First-principles data

Calculations on a Cu-on-Si substitution (Cu_Si) in Si2N2O [Cmc2_1, No. 36] (charge -2, spin 1/2, about C1 symmetry, nucleus: Si with 1 O at 1.57 Å and 3 N at 1.74 to 1.75 Å, 3.02 Å from the atom with the most spin) with r2SCAN on HSE06 geometries (remark: the isotropic part lacks core polarization) yield an isotropic ²⁹Si hyperfine coupling a of -9.00 MHz and an axial ²⁹Si hyperfine coupling b (A∥ = a + 2b) of -1.47 MHz.